Computed values

Q: What does DFT-PBE give for ordered Sn$_{0.5}$Si$_{0.5}$O$_2$ [No. 109] (remark: without LO-TO splitting)?
A: The ω$_{max}$(Γ) is 826 1/cm.

Task: estimate the MACE-MPA-0 (machine-learned potential) result for NbMoC [No. 129] (remark: without LO-TO splitting).
Answer: ω$_{max}$(Γ) 607 1/cm